{"compound": "BiSeI", "space_group": "Pnma", "method": "r²SCAN+rVV10", "formation energy [eV per atom]": -0.49, "measured": "formation enthalpy -27.2 kcal/mol (vapour pressure measurement)"}
{"compound": "2H-CuInO2", "space_group": "P63/mmc", "method": "r2SCAN", "calculated band gap [eV]": 0.66}